DFT results

| Formula | System | Functional | Remark | Result |
|---|---|---|---|---|
| bare θ-TaN(0001), ending in Ta | surface Ta atom (bonded to 6 N; 2.9 Å below the surface's top heavy atom; one of 12 alike) | r2SCAN ΔSCF on r2SCAN+rVV10 geometries | its lab check passed, but had no case like this | Ta 4f7/2 CLS relative to the substrate component -0.23 eV; Ta 4f7/2 XPS shift due to initial-state effects, measured from the substrate's own peak -0.16 eV; Ta 4f7/2 final-state shift vs. the substrate line -0.07 eV |
| MoCl* + H* -> Mo* + HCl* on molybdenum(321) | - | RPBE//rev-vdW-DF2 | this method puts whole depositions too far uphill | reaction energy relative to isolated adsorbed species, without coadsorbate interactions 2.66 eV |
| amorphous In-Ga oxide (In:Ga = 3:1) | O atom (bonded to 4 In; 3.23 Å from the defect) at an O vacancy (charge 0; the missing O was bonded to 2 In and 1 Ga; nearest metals Ga at 1.6 Å, In at 2.0 Å, In at 2.6 Å, In at 2.9 Å and In at 3.7 Å) | HSE06 on r2SCAN geometries | such values missed their lab check; a learned potential made the glass | ¹⁷O C_Q 3.70 MHz |
| unsupported (211) nanosheet comprising 5 cationic layers of antipolar Pbca-HfO2 | Miller indices referred to a 10.0 × 5.2 × 5.0 Å cell, 8 H2O adsorbed per 89 Å² surface cell on each side | r2SCAN+rVV10 | not checked against measurements | mean Bader charge of the cations in cation layer 1, counted inward from the surface and averaged over the two faces 2.66 e; mean Bader charge of the cations in cation layer 2, counted inward from the surface and averaged over the two faces 2.66 e; mean Bader charge of the cations in cation layer 3, counted inward from the surface and averaged over the two faces 2.66 e |